Formula & Method & Remark & Result \\
\hline
a single Ti adatom at a B step (with a triangular microfacet) of Pd(111) & transition-state theory on PBEsol & the same calculation in r2SCAN+rVV10 missed its lab check on barriers; the adatom is metastable, as it's lower once it enters or rearranges the surface; the program warned about an electronic state; only a scale, as the barrier is under 3 kT & terrace diffusion hop rate per path at 400 °C 3.7e+11 s⁻¹ \\
individual Pd adatom at the Rh(111) B-step with triangular microfacets & transition-state theory on RPBE with PBEsol's prefactor & the same calculation in r2SCAN+rVV10 missed its lab check on barriers & terrace diffusion hop rate per path at 25 °C 1.3e+10 s⁻¹; terrace diffusion hop rate per path at 100 °C 3.5e+10 s⁻¹ \\
individual Al adatom at the Ir(111) B-step with triangular microfacets & transition-state theory on r²SCAN+rVV10 & this method missed its lab check on barriers; the program warned about an electronic state & terrace diffusion hop rate per path at 25 °C 5.4e+07 s⁻¹; terrace diffusion hop rate per path at 100 °C 5.3e+08 s⁻¹; terrace diffusion hop rate per path at 250 °C 7.2e+09 s⁻¹; terrace diffusion hop rate per path at 400 °C 3.1e+10 s⁻¹ \\
individual Al adatom at the Hf(0001) B-step with triangular microfacets & transition-state theory on RPBE with PBEsol's prefactor & the same calculation in r2SCAN+rVV10 missed its lab check on barriers & terrace diffusion hop rate per path at 25 °C 7.3e+07 s⁻¹; terrace diffusion hop rate per path at 100 °C 6.9e+08 s⁻¹; terrace diffusion hop rate per path at 250 °C 8.9e+09 s⁻¹; terrace diffusion hop rate per path at 400 °C 3.7e+10 s⁻¹ \\
a single Sn adatom at an A step (with a square microfacet) of Os(0001) & transition-state theory on r²SCAN+rVV10 & this method missed its lab check on barriers; only a scale, as the barrier is under 3 kT & terrace diffusion hop rate per path at 250 °C 8.8e+10 s⁻¹; terrace diffusion hop rate per path at 400 °C 1.6e+11 s⁻¹ \\
single Zr atom adsorbed at an A-type, square-microfaceted step of Re(0001) & transition-state theory on r²SCAN+rVV10 & this method missed its lab check on barriers; only a scale, as the barrier is under 3 kT & terrace diffusion hop rate per path at 250 °C 1.1e+11 s⁻¹; terrace diffusion hop rate per path at 400 °C 2e+11 s⁻¹ \\